At the r2SCAN level, Ta6CrAl [Pm-3] shows a local magnetic moment on Ta of -0.11 Bohr magnetons and a local magnetic moment on Cr of 2.46 Bohr magnetons.